Calculations on Al on In's site near the interface of amorphous Al2O3 on bixbyite In2O3(001) (6.6 Å into the bixbyite In2O3 from interface 1) with hybrid DFT (HSE06) (remark: one site in one model; a metastable level; involves a charge at which the stack's own anions bond to each other; this method missed its lab check) yield a (+2/+1) charge-transition level measured from the valence-band top of bixbyite In₂O₃ of 1.40 eV.